With HSE06, we obtain for tetragonal Ta₂TiC₂Si [No. 107] a density of states within about 0.4 eV of the Fermi level of 0.205 states/eV per atom.